DFT results

palladium indium antimonide (Pd2InSb) [P-6m2, hexagonal] by r2SCAN+SOC => DOS within ~0.4 eV of EF 0.465 states/eV per atom
copper nickel oxide (CuNiO2), slab cut parallel to the (100) plane, ~7 Å thick, indexed on the ordered crystal's axes by BEEF-vdW => WF 5.1 eV
intermetallic CaAu10Cu2 [P-1, triclinic], neutral N in an interstitial position (N_i), 26-atom supercell by PBEsol => DOS within ~0.4 eV of EF 0.310 states/eV per atom
intermetallic TaNi4Al5 [P4/mmm, tetragonal] by PET-OMat-S (machine-learned potential) => G_VRH 75.58 GPa, isotropic Young's modulus in the Voigt–Reuss–Hill (VRH) scheme 195.6 GPa, elastic stiffness coefficient c11 230.0 GPa, elastic stiffness coefficient c12 109.8 GPa, elastic stiffness coefficient c13 137.3 GPa, elastic stiffness coefficient c33 196.7 GPa
intermetallic Zr2Cu2Ga3 [P2_1/m, monoclinic], neutral Ga-on-Zr antisite (GaZr) (9-fold site), 28-atom cell, chemical potentials of the pure elements by optB88-vdW (remark: doubtful: it includes the strain energy of another functional's geometry) => formation energy E_f 2.8 eV
Ti4NbNi3Ge4 [Pm], Cu substituting for Ni (3-fold site), 1 in 6 by MS0 => DOS within ~0.4 eV of EF 0.638 states/eV per atom
copper selenophosphate [Pmn2_1, orthorhombic], C on the Se site (CSe) (site 2 of 3), 1 out of 16 by r²SCAN => unit cell dimension a 7.507 Å, b 6.646 Å, cell parameter along the c axis 6.299 Å, average bond length at the dopant site (4 nearest neighbors) 1.866 Å, change in cell volume per atom -3.711 %
calcium silver gallium nitride (Ca2AgGaN) [P2_1/m, monoclinic], (010) face, 5.4 Å thin film by r2SCAN+SOC (remark: doubtful: it includes the strain energy of another functional's geometry) => E_surf 1.0 J/m2